{"compound": "BN", "space_group": "F-43m", "system": "Fe on B's site", "method": "r2SCAN with HSE06 band edges", "remark": "less sure for a partly filled d or f shell; a charge may not be stable; the host's gap may be too narrow; this method missed its lab check", "transition level above valence band (-1/-2) [eV]": 5.75, "transition level below conduction band (-1/-2) [eV]": 0.04}